Calculated properties

According to PBEsol, SnHg₂STe₂ (space group C2/m, no. 12) has a volume of 26.3 Å³/atom.
According to MACE-MPA-0 (machine-learned potential), Ta₂CN (space group P3m1, no. 156) has a volume of 13.0 Å³/atom.
At the BEEF-vdW level, ordered Mg₀.₅Zn₀.₅O (space group Pmmn, no. 59) shows a volume of 10.0 Å³/atom.
At the PET-OMat-S (machine-learned potential) level, NiZnAs (space group P4/nmm, no. 129) shows a volume of 14.8 Å³/atom.
At the PBEsol level, CoRh₆Pd (space group P4/mmm, no. 123) shows a volume of 13.3 Å³/atom.
At the r2SCAN level, SrCu2O3 (space group Cmmm) (-1.5% uniaxial strain along [001]) shows a volume of 13.1 Å³/atom.
According to PBEsol, Sr₃Al₂O₆ (space group I4/mmm, no. 139) ((100)-plane biaxial strain: +1.2%) has a volume of 12.9 Å³/atom.
According to PET-OMat-S (machine-learned potential), Ti2In3 (space group Fdd2) has a volume of 20.5 Å³/atom.